First-principles data

## GeLi2O4Zn in Pmn2_1, no. 31
DFT-HSE06 results
lattice constant a: 6.244 Å
b-axis length: 5.479 Å
c: 5.037 Å
crystal density: 4.161 g cm⁻³
average nearest-neighbor distance: 1.833 Å
minimum atomic pair distance r_min: 1.758 Å